Crystal; Case; Theory; Remark; Result
GaN(0001) with a mixed termination of 75% Ga–OH and 25% Ga–H2O, after F replaces 1.0 × 10¹⁴ OH per cm²; 1.05 nm² cell; r2SCAN+rVV10; "the polar slab has an unscreened field; the starting surface has a lower form"; "mean Bader charge before the modification (surface Ga bonded to 1 F of the added atoms) 1.74 e; mean Bader charge after the modification (surface Ga bonded to 1 F of the added atoms) 1.78 e; mean length of the intact back bonds to N before the modification (surface Ga bonded to 1 F of the added atoms) 1.949 Å; mean length of the intact back bonds to N after the modification (surface Ga bonded to 1 F of the added atoms) 1.931 Å"
initially clean Al(100) after adsorption of 12.6 Cl atoms per nm²; 1.27 nm² cell; r2SCAN+rVV10; a rebuilt layer, which a real surface needn't reach; "mean Bader charge before the modification (surface Al bonded to 1 Cl of the added atoms) 0.00 e; mean length of the intact back bonds to Al before the modification (surface Al bonded to 1 Cl of the added atoms) 2.843 Å; mean length of the intact back bonds to Al after the modification (surface Al bonded to 1 Cl of the added atoms) 2.809 Å"
otherwise clean, siloxane-terminated (0001) surface of α-quartz SiO2 at an adsorbed HBr coverage of 3.5 nm⁻²; 1.44 nm² cell; r2SCAN+rVV10; a rebuilt layer, which a real surface needn't reach; "mean Bader charge before the modification (surface O bonded to 1 H of the added atoms) -1.67 e; mean Bader charge after the modification (surface O bonded to 1 H of the added atoms) -1.47 e; mean length of the intact back bonds to Si before the modification (surface O bonded to 1 H of the added atoms) 1.609 Å; mean length of the intact back bonds to Si after the modification (surface O bonded to 1 H of the added atoms) 1.608 Å"
HF/fluorinated α-Al2O3(0001), θ(HF) = 1.5 nm⁻², bridging F before adsorption 15.3 nm⁻²; 1.37 nm² cell; r2SCAN+rVV10; a rebuilt layer, which a real surface needn't reach; "mean Bader charge before the modification (surface Al bonded to 1 F of the added atoms) 2.60 e; mean Bader charge after the modification (surface Al bonded to 1 F of the added atoms) 2.61 e; mean length of the intact back bonds to F, O before the modification (surface Al bonded to 1 F of the added atoms) 1.900 Å; mean length of the intact back bonds to F, O after the modification (surface Al bonded to 1 F of the added atoms) 1.873 Å"
MgO(100), bare before modification, with each of 5.7 O per nm² replaced by 2 F; 1.41 nm² cell; r2SCAN+rVV10; a rebuilt layer, which a real surface needn't reach; "mean Bader charge before the modification (lifted surface Mg bonded to 4 F of the added atoms) 1.74 e; mean Bader charge after the modification (lifted surface Mg bonded to 4 F of the added atoms) 1.77 e"
β-Si3N4(0001) precovered with 6.0 F/nm² and 6.0 NH/nm², with 2.0 N/nm² each then replaced by 3 F; 1.50 nm² cell; r2SCAN+rVV10; a rebuilt layer, which a real surface needn't reach; "mean Bader charge before the modification (surface Si bonded to 1 F of the added atoms) 3.22 e; mean Bader charge after the modification (surface Si bonded to 1 F of the added atoms) 3.26 e; mean length of the intact back bonds to N before the modification (surface Si bonded to 1 F of the added atoms) 1.737 Å; mean length of the intact back bonds to N after the modification (surface Si bonded to 1 F of the added atoms) 1.719 Å"
initially bare Si0.5Ge0.5(100), with buckled dimers (p(2×2)), after adsorbing 13.1 Br per nm²; 1.23 nm² cell; r2SCAN+rVV10; "a rebuilt layer, which a real surface needn't reach; one random arrangement of the alloy"; "mean Bader charge before the modification (lifted surface Si bonded to 1 Br of the added atoms) -0.15 e; mean Bader charge after the modification (lifted surface Si bonded to 1 Br of the added atoms) 0.88 e; mean length of the intact back bonds to Ge, Si before the modification (lifted surface Si bonded to 1 Br of the added atoms) 2.393 Å; mean length of the intact back bonds to Ge, Si after the modification (lifted surface Si bonded to 1 Br of the added atoms) 2.433 Å"
initially bare Pt(111), after adsorbing 22.5 H per nm²; 0.80 nm² cell; r2SCAN+rVV10; "a rebuilt layer, which a real surface needn't reach; r2SCAN+rVV10's magnetism here may be an artefact"; "mean Bader charge before the modification (surface Pt bonded to 2 H of the added atoms) -0.05 e; mean Bader charge after the modification (surface Pt bonded to 2 H of the added atoms) 0.05 e; mean length of the intact back bonds to Pt before the modification (surface Pt bonded to 2 H of the added atoms) 2.783 Å; mean length of the intact back bonds to Pt after the modification (surface Pt bonded to 2 H of the added atoms) 2.796 Å"
initially bare InP(110), after adsorbing 8.2 F per nm²; 1.47 nm² cell; r2SCAN+rVV10; a rebuilt layer, which a real surface needn't reach; "mean Bader charge before the modification (surface P bonded to 1 F of the added atoms) -0.82 e; mean Bader charge after the modification (surface P bonded to 1 F of the added atoms) 0.78 e"
initially bare wurtzite ZnO(10-10), after adsorbing 0.7 HF per nm²; 1.34 nm² cell; r2SCAN+rVV10; -; "mean Bader charge before the modification (surface O bonded to 1 H of the added atoms) -1.24 e; mean Bader charge after the modification (surface O bonded to 1 H of the added atoms) -1.25 e; mean length of the intact back bonds to Zn before the modification (surface O bonded to 1 H of the added atoms) 1.885 Å; mean length of the intact back bonds to Zn after the modification (surface O bonded to 1 H of the added atoms) 2.042 Å"
S/NiAl(110) with 13.0 S atoms nm⁻² adsorbed on the originally clean surface; 0.92 nm² cell; r2SCAN+rVV10; a rebuilt layer, which a real surface needn't reach; "mean Bader charge before the modification (lifted surface Al bonded to 4 S of the added atoms) 1.51 e; mean Bader charge after the modification (lifted surface Al bonded to 4 S of the added atoms) 2.34 e"
initially clean amorphous InGaZnO4 with 1.7 O atoms per nm² each replaced by 2 F; 1.16 nm² cell; r2SCAN+rVV10; one patch of a glass that a learned potential made; "mean Bader charge before the modification (surface Zn bonded to 1 F of the added atoms) 1.28 e; mean Bader charge after the modification (surface Zn bonded to 1 F of the added atoms) 1.34 e; mean length of the intact back bonds to O before the modification (surface Zn bonded to 1 F of the added atoms) 1.905 Å; mean length of the intact back bonds to O after the modification (surface Zn bonded to 1 F of the added atoms) 1.931 Å"
Mo(110) precovered with 0.5 ML O in threefold hollow sites (2×1), with 10.7 Cl/nm² then adsorbed; 1.12 nm² cell; r2SCAN+rVV10; a rebuilt layer, which a real surface needn't reach; "mean Bader charge before the modification (surface Mo bonded to 1 Cl of the added atoms) 0.47 e; mean Bader charge after the modification (surface Mo bonded to 1 Cl of the added atoms) 0.68 e; mean length of the intact back bonds to Mo, O before the modification (surface Mo bonded to 1 Cl of the added atoms) 2.589 Å; mean length of the intact back bonds to Mo, O after the modification (surface Mo bonded to 1 Cl of the added atoms) 2.587 Å"
m-HfO2(-111), initially bare, θ(HBr) = 0.8 nm⁻²; 1.31 nm² cell; r2SCAN+rVV10; -; "mean Bader charge before the modification (surface O bonded to 1 H of the added atoms) -1.25 e; mean Bader charge after the modification (surface O bonded to 1 H of the added atoms) -1.30 e; mean length of the intact back bonds to Hf before the modification (surface O bonded to 1 H of the added atoms) 1.968 Å; mean length of the intact back bonds to Hf after the modification (surface O bonded to 1 H of the added atoms) 2.157 Å"
(010)-oriented NiSi (Pnma axes, b shortest) with 10.6 iodine atoms per square nanometer adsorbed on its previously bare surface; 1.13 nm² cell; r2SCAN+rVV10; "a rebuilt layer, which a real surface needn't reach; the starting surface has a lower form"; "mean Bader charge before the modification (lifted surface Si bonded to 3 I of the added atoms) 0.29 e; mean Bader charge after the modification (lifted surface Si bonded to 3 I of the added atoms) 1.22 e"
F/Si(100), coverage 16.9 F nm⁻², adsorbed on the clean p(2×2) buckled-dimer reconstruction; 1.18 nm² cell; r2SCAN+rVV10; a rebuilt layer, which a real surface needn't reach; "mean Bader charge before the modification (lifted surface Si bonded to 3 F of the added atoms) -0.35 e; mean Bader charge after the modification (lifted surface Si bonded to 3 F of the added atoms) 2.46 e; mean length of the intact back bonds to Si before the modification (lifted surface Si bonded to 3 F of the added atoms) 2.332 Å; mean length of the intact back bonds to Si after the modification (lifted surface Si bonded to 3 F of the added atoms) 2.367 Å"
Br-substituted rutile TiO2(110) (initially bare, 1.7 O/nm² replaced, 2 Br per O); 1.15 nm² cell; r2SCAN+rVV10; "a rebuilt layer, which a real surface needn't reach; sensitive to the slab's thickness"; "mean Bader charge before the modification (surface Ti bonded to 1 Br of the added atoms) 2.33 e; mean Bader charge after the modification (surface Ti bonded to 1 Br of the added atoms) 2.29 e; mean length of the intact back bonds to O before the modification (surface Ti bonded to 1 Br of the added atoms) 1.991 Å; mean length of the intact back bonds to O after the modification (surface Ti bonded to 1 Br of the added atoms) 1.953 Å"
initially bare Cu(100), after adsorbing 11.8 Cl per nm²; 1.01 nm² cell; r2SCAN+rVV10; a rebuilt layer, which a real surface needn't reach; "mean Bader charge before the modification (lifted surface Cu bonded to 3 Cl of the added atoms) -0.02 e; mean Bader charge after the modification (lifted surface Cu bonded to 3 Cl of the added atoms) 0.65 e; mean length of the intact back bonds to Cu before the modification (lifted surface Cu bonded to 3 Cl of the added atoms) 2.518 Å; mean length of the intact back bonds to Cu after the modification (lifted surface Cu bonded to 3 Cl of the added atoms) 2.552 Å"
reconstructed, initially clean β-Ga2O3(010) surface with 10.2 adsorbed H atoms per nm²; 1.37 nm² cell; r2SCAN+rVV10; a rebuilt layer, which a real surface needn't reach; "mean Bader charge before the modification (surface Ga bonded to 1 H of the added atoms) 1.92 e; mean Bader charge after the modification (surface Ga bonded to 1 H of the added atoms) 1.71 e; mean length of the intact back bonds to O before the modification (surface Ga bonded to 1 H of the added atoms) 1.968 Å; mean length of the intact back bonds to O after the modification (surface Ga bonded to 1 H of the added atoms) 1.952 Å"
clean (110) surface of rutile-phase SnO2 following HCl adsorption to a coverage of 2.3 molecules/nm²; 1.29 nm² cell; r2SCAN+rVV10; sensitive to the slab's thickness; "mean Bader charge before the modification (surface Sn bonded to 1 Cl of the added atoms) 2.53 e; mean Bader charge after the modification (surface Sn bonded to 1 Cl of the added atoms) 2.52 e; mean length of the intact back bonds to O before the modification (surface Sn bonded to 1 Cl of the added atoms) 2.035 Å; mean length of the intact back bonds to O after the modification (surface Sn bonded to 1 Cl of the added atoms) 2.091 Å"
m-ZrO2(-111), initially bare, θ(HF) = 10.5 nm⁻²; 1.33 nm² cell; r2SCAN+rVV10; a rebuilt layer, which a real surface needn't reach; "mean Bader charge before the modification (surface Zr bonded to 1 F of the added atoms) 2.65 e; mean Bader charge after the modification (surface Zr bonded to 1 F of the added atoms) 2.71 e; mean length of the intact back bonds to O before the modification (surface Zr bonded to 1 F of the added atoms) 2.187 Å; mean length of the intact back bonds to O after the modification (surface Zr bonded to 1 F of the added atoms) 2.170 Å"
AlN(10-10), bare before modification, with each of 1.1 N per nm² replaced by 3 F; 0.93 nm² cell; r2SCAN+rVV10; -; "mean Bader charge before the modification (surface Al bonded to 1 F of the added atoms) 2.47 e; mean Bader charge after the modification (surface Al bonded to 1 F of the added atoms) 2.53 e; mean length of the intact back bonds to N before the modification (surface Al bonded to 1 F of the added atoms) 1.861 Å; mean length of the intact back bonds to N after the modification (surface Al bonded to 1 F of the added atoms) 1.879 Å"
monolayer MoS2, after replacing 8.6 S per nm² by 2 O each; 1.40 nm² cell; r2SCAN+rVV10; a rebuilt layer, which a real surface needn't reach; "mean Bader charge before the modification (surface S bonded to 4 O of the added atoms) -0.66 e; mean Bader charge after the modification (surface S bonded to 4 O of the added atoms) 3.86 e"
initially clean Pd(111) after adsorption of 15.3 H atoms per nm²; 0.79 nm² cell; r2SCAN+rVV10; "its electronic state is in doubt; r2SCAN+rVV10's magnetism here may be an artefact"; "mean Bader charge before the modification (surface Pd bonded to 3 H of the added atoms) -0.04 e; mean Bader charge after the modification (surface Pd bonded to 3 H of the added atoms) 0.10 e; mean length of the intact back bonds to Pd before the modification (surface Pd bonded to 3 H of the added atoms) 2.754 Å; mean length of the intact back bonds to Pd after the modification (surface Pd bonded to 3 H of the added atoms) 2.765 Å"
a rearranged form of bare C54-TiSi2(001), after adsorbing 11.5 Cl per nm²; 1.57 nm² cell; r2SCAN+rVV10; a rebuilt layer, which a real surface needn't reach; "mean Bader charge before the modification (lifted surface Si bonded to 3 Cl of the added atoms) -0.29 e; mean Bader charge after the modification (lifted surface Si bonded to 3 Cl of the added atoms) 2.14 e"
initially clean Ni(100) after adsorption of 25.0 H atoms per nm²; 0.96 nm² cell; r2SCAN+rVV10; "a rebuilt layer, which a real surface needn't reach; its electronic state is in doubt"; "mean Bader charge before the modification (surface Ni bonded to 3 H of the added atoms) 0.00 e; mean Bader charge after the modification (surface Ni bonded to 3 H of the added atoms) 0.15 e; mean length of the intact back bonds to Ni before the modification (surface Ni bonded to 3 H of the added atoms) 2.436 Å; mean length of the intact back bonds to Ni after the modification (surface Ni bonded to 3 H of the added atoms) 2.507 Å"
O/TiN(100) with 16.8 O atoms nm⁻² adsorbed on the originally clean surface; 0.71 nm² cell; r2SCAN+rVV10; "a rebuilt layer, which a real surface needn't reach; the slab may be too thin"; "mean Bader charge before the modification (surface Ti bonded to 1 O of the added atoms) 1.78 e; mean Bader charge after the modification (surface Ti bonded to 1 O of the added atoms) 1.99 e; mean length of the intact back bonds to N before the modification (surface Ti bonded to 1 O of the added atoms) 2.111 Å; mean length of the intact back bonds to N after the modification (surface Ti bonded to 1 O of the added atoms) 2.124 Å"
Br/RuAl(110) with 4.0 Br atoms nm⁻² adsorbed on the originally clean surface; 1.00 nm² cell; r2SCAN+rVV10; r2SCAN+rVV10's magnetism here may be an artefact; "mean Bader charge before the modification (surface Al bonded to 1 Br of the added atoms) 1.72 e; mean Bader charge after the modification (surface Al bonded to 1 Br of the added atoms) 1.95 e; mean length of the intact back bonds to Ru before the modification (surface Al bonded to 1 Br of the added atoms) 2.574 Å; mean length of the intact back bonds to Ru after the modification (surface Al bonded to 1 Br of the added atoms) 2.590 Å"
initially bare Rh(111), after adsorbing 8.0 H per nm²; 0.75 nm² cell; r2SCAN+rVV10; "its electronic state is in doubt; r2SCAN+rVV10's magnetism here may be an artefact"; "mean Bader charge before the modification (surface Rh bonded to 1 H of the added atoms) -0.05 e; mean Bader charge after the modification (surface Rh bonded to 1 H of the added atoms) 0.03 e; mean length of the intact back bonds to Rh before the modification (surface Rh bonded to 1 H of the added atoms) 2.668 Å; mean length of the intact back bonds to Rh after the modification (surface Rh bonded to 1 H of the added atoms) 2.669 Å"
(2×2) phase of oxygen on Ru(0001) (0.25 monolayer, threefold hcp sites) after fluorine adsorption to a coverage of 7.9 atoms nm⁻²; 1.01 nm² cell; r2SCAN+rVV10; -; "mean Bader charge before the modification (surface Ru bonded to 1 F of the added atoms) 0.18 e; mean Bader charge after the modification (surface Ru bonded to 1 F of the added atoms) 0.47 e; mean length of the intact back bonds to O, Ru before the modification (surface Ru bonded to 1 F of the added atoms) 2.615 Å; mean length of the intact back bonds to O, Ru after the modification (surface Ru bonded to 1 F of the added atoms) 2.606 Å"
4H-SiC(0001), with one H on each top Si atom, after adsorbing 2.0 HF per nm²; 0.98 nm² cell; r2SCAN+rVV10; "a rebuilt layer, which a real surface needn't reach; on the hexagonally stacked one of this polytype's two terraces"; "mean Bader charge before the modification (surface Si bonded to 1 F of the added atoms) 2.87 e; mean Bader charge after the modification (surface Si bonded to 1 F of the added atoms) 3.06 e; mean length of the intact back bonds to C before the modification (surface Si bonded to 1 F of the added atoms) 1.879 Å; mean length of the intact back bonds to C after the modification (surface Si bonded to 1 F of the added atoms) 1.850 Å"